First-principles data

| Crystal | Space group | Theory | Calculated density [g/cm³] | Energy relative to competing phases [meV atom⁻¹] | Energy of cohesion [eV per atom] |
|---|---|---|---|---|---|
| MgNa$_{2}$Cl$_{4}$ | Pbam | r2SCAN meta-GGA | 2.27 | 8 | 3.42 |
| BeLiNaO$_{2}$ | Pbcm | r²SCAN+rVV10 | 2.69 | 36 | 4.69 |